DFT results

Compound & Space group & System & Method & Remark & Reciprocal of the direction-averaged inverse hole effective mass [m_e] \\
\hline
tetragonal Rb2GeClBr5 & I4mm & - & r²SCAN & doubtful & 1.138 \\
orthorhombic CO2 & Pbcn & at 4.5 GPa & r²SCAN-L & doubtful & 2.445 \\
GeSiO4 & P-421m & +1.6% biaxial strain in the (001) plane & AM05 & - & 1.330 \\
triclinic C4H20B4Cl2N2O6 & P-1 & at 3 GPa & HISS+SOC & doubtful & 4.281 \\